Computed values

Within MACE-MPA-0 (machine-learned potential), InGaAlAs3 (P3m1, trigonal) is found to have an elastic modulus C44 of 22.57 GPa, an isotropic Poisson ratio (VRH) of 0.306 and a hardness (Vickers, empirical estimate) of 4.104 GPa.